Q: What does HSE06 give for a Zr-on-B substitution in monoclinic Al7BN8 (Cm, #8) (an ordered alloy) (remark: this method missed its lab check)?
A: The highest stable charge is 1 e.

Task: estimate the CCSD(T)//ωB97X-D3(BJ) result for gaseous WO2I2 (name: diiododioxotungsten) (remark: not checked against measurements).
Answer: vertical ionization energy 10.04 eV, adiabatic ionization energy 10.14 eV and adiabatic electron affinity 2.42 eV

Q: What does transition-state theory on ωB97M-V//r2SCAN+rVV10 give for the reaction O-H* + MoO2Cl2 → O-MoO2Cl* + HCl at a full inhibitor layer of acetic acid (bound by AcOH + OH* → C2H3O2* + H2O; 0.7 per nm²) on SiOCH, modeled as methylated amorphous SiO2 with 2.8 Si-CH3 and 1.4 OH per nm² (1.45 nm² cell, gas at 10 Pa) (remark: not checked against measurements; one patch of a glass that a learned potential made; the slab may have a lower form; with estimated vibrations)?
A: The log10 of the net rate per site in s⁻¹, ignoring competing reactions (250 °C) is -6.7, the log10 of the net rate per site in s⁻¹, ignoring competing reactions (400 °C) is -5.2 and the log10 of the net rate per site in s⁻¹, ignoring competing reactions (550 °C) is -4.2.

Task: estimate the r2SCAN+rVV10 result for the reaction PH3 → PH2* + H* (with the H going to the surface's O) on amorphous HfO2 with 6.7 OH per nm² (1.19 nm² cell) (remark: not checked against measurements; one patch of a glass that a learned potential made; other bonds change too).
Answer: reaction energy (from the separated reactants to the adsorbed products, with the surface annealed) -0.02 eV